Computed values

CrB-type ZrPd; r²SCAN; bulk modulus: 147 GPa
Bi3InTe6 [Cm]; r2SCAN+rVV10; bulk modulus: 30 GPa
Fe32O35 [P1]; r2SCAN+U; bulk modulus: 159 GPa
Nd₅CuTe₄ [#87]; r2SCAN+rVV10; bulk modulus: 62 GPa
TaV3C [Pnma]; r²SCAN; bulk modulus: 247 GPa
LiNi₂F₅ [#63]; r²SCAN; bulk modulus: 74 GPa
manganese niobate [#60]; r2SCAN+rVV10; bulk modulus: 152 GPa
hafnium monosilicide [#63]; r²SCAN; bulk modulus: 161 GPa